Simulation summary

Gd2Co2AlC in Immm
functional: DFT-r2SCAN
remark: the magnetic order is undecided
net magnetic moment: 0.00 μB/atom

CaFeTeO6 in C2
functional: r²SCAN+rVV10
net magnetic moment: 0.00 μB/atom